First-principles data

Within r2SCAN meta-GGA, trivanadium tetrasulfide (P6_3/m) is found to have a Pugh's ratio B/G of 1.22, a longitudinal elastic wave velocity (v_l) of 5.77 km s⁻¹, a v_t of 3.61 km s⁻¹, an average acoustic velocity of 3.97 km s⁻¹, a T_Debye of 448 K and a κ_L,min of 1.0 W/m·K.

Within r2SCAN meta-GGA, NaTlBe2F6 (C2/c) is found to have a V/N of 13.0 Å³/atom.

Within r2SCAN+rVV10, C10H16Cl2N2O4 (P2_1/c) is found to have an average net Bader charge per C atom of 0.48 e, an average net Bader charge per H atom of 0.18 e, an average net Bader charge per O atom of -1.21 e, an average net Bader charge per N atom of -1.15 e and an average net Bader charge per Cl atom of -0.27 e.

Sm3Rh4Sn13 (Pm-3n) was studied in r2SCAN meta-GGA, where its unscreened Drude plasma frequency ħω_p equals 1.94 eV, its energy of the lowest plasmon mode equals 14.55 eV, its absorptance averaged over the solar spectrum in the opaque limit equals 39 %, its visible light transmission (VLT) through a 10 nm film equals 15 % and its average interband ε₂ between 800 and 2500 nm equals 49.

Within r2SCAN+U, Br6Na3Np (P2_1/c) is found to have a Np 6d orbital occupancy per atom of 1.7, a Np 5f orbital occupancy per atom of 4.2, a centroid of the occupied Np 5f PDOS (E_VBM = 0) of -0.35 eV, a Br 4p orbital occupancy per atom of 5.5 and a centroid of the occupied Br 4p PDOS (E_VBM = 0) of -2.46 eV.

Within r2SCAN meta-GGA, Ni12Sb3V (P4/mmm) is found to have a V 3d partial density of states at the Fermi level per eV per V atom of 1.23, a Ni 3d partial density of states at the Fermi level per eV per Ni atom of 0.73, a Sb 5s partial density of states at the Fermi level per eV per Sb atom of 0.021 and a Sb 5p partial density of states at the Fermi level per eV per Sb atom of 0.52.

AmO5Te (P-1) was studied in r2SCAN meta-GGA, where its average net Bader charge per Am atom equals 2.50 e, its average net Bader charge per Te atom equals 3.51 e and its average net Bader charge per O atom equals -1.20 e.

SrCdZnO3 (P21/m) was studied in r2SCAN meta-GGA, where its V_zz(Zn) equals 4.91 ×10²¹ V/m², its η_Q(Zn) equals 0.07, its Zn quadrupolar coupling magnitude equals 14.5 MHz and its position of the highest-frequency peak in the zinc NQR spectrum equals 4.34 MHz.